Computed values

* Heusler Ni2MnSn (Fm-3m), (100) surface, ending in 2 Ni over MnSn and, on the other side, ending in MnSn over 2 Ni: r2SCAN mean surface energy 1.81 J/m², mean tensile surface stress averaged over directions 2.0 N/m
* stannite copper zinc silicon sulfide (I4̄2m), point defect P_Si: r2SCAN with HSE06 band edges unpaired electrons (charge +1) 0.00, unpaired electrons (charge 0) 1, unpaired electrons (charge -1) 0.00
* beta-lithium orthotantalate (C2/c), point defect V_Li⁰, site 8f at 0.19 0.12 0.89, Li-rich: r2SCAN unrelaxed formation energy 5.72 eV, change of net moment 1 μB
* AgAl₀.₁Ga₀.₉O₂ (R3̄m), random solid solution: r2SCAN formation energy -1.5 eV/atom
* cubic K₃SbSe₃(110) (P2₁3), top layer Se, then K, from the bulk band edges: r2SCAN+rVV10 ionization energy 5.1 eV
* hexagonal La₅Si₃O₁₃(0001) (P6₃/m), top layer La, then 3 O, from the bulk band edges: HSE06 ionization energy 2.2 eV
* orthorhombic zinc selenite (Pnma), point defect Cu_Zn, in the growth that favours it most: r2SCAN with HSE06 band edges formation energy with Fermi level at valence band top (charge +1) -0.45 eV, formation energy with Fermi level at valence band top (charge 0) 0.26 eV, formation energy with Fermi level at valence band top (charge -1) 2.96 eV
* LaTaO4 (Cmc21), Ta on La's site: r2SCAN with HSE06 band edges (remark: The perfect crystal gains by a distortion that a defect or a carrier set off in another calculation, so it is probably unstable at 0 K, and these numbers are for the undistorted form) zero phonon line (hole capture at charge +1) 4.34 eV, relaxation energy (hole capture at charge +1) 0.87 eV, mean phonon energy (hole capture at charge +1) 74 meV, lower bound on the Huang Rhys factor (hole capture at charge +1) 11.7, classical barrier to nonradiative capture (hole capture at charge +1) 3.46 eV, emission peak if radiative (hole capture at charge +1) 3.47 eV